According to DFT (r2SCAN), HfBiSb [P4/nmm] (1 + 1 superlattice) (remark: doubtful) has an elastic constant C12 of 85.48 GPa.

At the DFT (r2SCAN) level, ordered Ta₀.₅Nb₀.₅B₂ [P6/mmm] (superlattice period 1 + 1) (remark: doubtful) shows an elastic constant C12 of 140.3 GPa.